First-principles data

AgOF in C2/m | HSE06 (remark: doubtful: it includes the strain energy of another functional's geometry) | formation energy: -0.41 eV/atom
tetragonal Ca2Ni4InSb3 in P-4m2, v_Ni (q = 0) (site 1 of 3), 30-atom simulation cell, with respect to the elemental phases | LDA (remark: doubtful: it includes the strain energy of another functional's geometry) | ΔEf: 0.42 eV
cubic Sr2TiOsO6 in Fm-3m, v_O (q = 0), 40-atom host supercell | r²SCAN | avg. 1NN radial relaxation around the defect (+ outward, − inward): -0.078 angstrom | largest displacement of a host atom: 0.209 angstrom
tetragonal dicobalt boride (Co2B) in I4/mcm, Pd_Co, substitution level 1/16 | PBEsol | a-axis length: 4.939 angstrom | lattice constant c: 4.230 angstrom | average of the 15 shortest interatomic distances from the doping site: 2.503 angstrom | relative change in volume per atom: 2.620 %